Q: What does r²SCAN give for amorphous SiO2/HfO2 with an oxide layer of La (remark: a learned potential made the glass)?
A: The V_t shift is -0.573 V, the thickness gain is 2.96 angstrom and the energy relative to the crystalline oxide, normalised per cation is -0.531 eV.

Q: What does r²SCAN give for amorphous SiO2/HfO2 with an oxide layer of 75% Zr and 25% Ce (remark: a learned potential made the glass)?
A: The V_t shift is -0.289 V, the thickness gain is 2.74 angstrom and the energy relative to the crystalline oxide, normalised per cation is 0.394 eV.